tetragonal O<sub>6</sub>VW<sub>2</sub>(211) surface (P4<sub>2</sub>/mnm) by r²SCAN → surface energy 1.55 J m-2
Rb2Li2HfTe4 (C222), (110) surface by r2SCAN+rVV10 → surface energy 0.33 J m-2
triclinic Cu<sub>2</sub>K<sub>4</sub>STe<sub>2</sub>(10-1) surface (P-1) by r²SCAN → surface energy 0.22 J m-2
hexagonal Ag<sub>35</sub>Ba(11-20) surface (P-6m2) by r²SCAN (remark: perhaps lowered by a distortion) → surface energy 0.74 J m-2
Rh2TiAl (I4/mmm), (100) surface by r²SCAN → surface energy 2.33 J m-2
hexagonal BePTb(10-13) surface (P6<sub>3</sub>/mmc) by r²SCAN → surface energy 1.50 J m-2
cubic FeRu<sub>2</sub>Sn(331) surface (Fm-3m) by r²SCAN → surface energy 2.23 J m-2
Be(NO3)2 (I-42d), (101) surface by r2SCAN+rVV10 (remark: may be polar) → surface energy 0.35 J m-2
orthorhombic Si<sub>3</sub>Zr<sub>2</sub>(111) surface (Pmma) by r²SCAN → surface energy 1.68 J m-2
cubic CuGaSr(201) surface (P2<sub>1</sub>3) by r²SCAN → surface energy 0.86 J m-2
Y4Fe2O9 (P21/c), (011) surface by r²SCAN → surface energy 1.17 J m-2
orthorhombic CuInSSe<sub>2</sub>Zr(100) surface (Pnma) by r2SCAN+rVV10 → surface energy 0.27 J m-2
LiC32O4N2H33 (P1), (011) surface by r2SCAN+D4 → surface energy 0.14 J m-2
orthorhombic CoFe<sub>2</sub>Nb<sub>2</sub>Si(111) surface (Cmcm) by r²SCAN → surface energy 2.70 J m-2
monoclinic AlGaSe<sub>3</sub>(101) surface (Cc) by r2SCAN+rVV10 → surface energy 0.55 J m-2
monoclinic CoGe(100) surface (C2/m), spin-unpolarized by RPBE → surface energy 1.32 J m-2